Computed values

At the r2SCAN+D3(BJ) level, Ba₂SOCl₂ in #5 shows an atomic volume of 28.2 Å3/atom.
According to MACE-MPA-0 (machine-learned potential), ordered Ta₀.₅Nb₀.₅Co₃ in #25 has a lowest zone-center optical phonon frequency (negative if imaginary) of 87.47 cm^-1.
At the PBEsol level, FrKMnF5 in Pmmm (+5.4% shear strain between [001] and [100]) shows a calculated VBM–CBM gap of 1.06 eV.
According to AM05, CaMg in Pnma (remark: doubtful: it includes the strain energy of another functional's geometry) has a heat of formation of -0.03 eV per atom.
At the PBEsol+SOC level, MnCuZn₆ in #123 ((001) biaxial strain, ε = +2%) shows an electronic DOS in a window of about ±0.2 eV centered on the Fermi energy of 0.326 states/eV per atom, a maximum local spin moment of 2.981 μ_B and a max. abs. orbital moment on a single atom of 0.012 μ_B.
At the PET-MAD-S 1.6 (machine-learned potential) level, Ti15Cd6Bi2As in Fmmm shows an atomic volume of 18.1 Å3/atom.
At the PBEsol level, Cr₃PtAu₄ in #10 (uniaxial strain ε = +2.4% along [100]) shows an electronic DOS in a window of about ±0.4 eV centered on the Fermi energy of 0.670 states/eV per atom, a maximum local spin moment of 3.370 μ_B, an E(ε) − E(0) of 3.856 meV/atom and a uniaxial tensile stress (negative in compression) of 3.531 GPa.
According to PBEsol, villiaumite (sodium fluoride) (under biaxial strain of +1.6% in the (001) plane, other dimensions fixed) has a low-frequency dielectric constant of 5.6. In the lab, unstrained NaF (NaCl type, Fm-3m) shows a static permittivity of 4.9.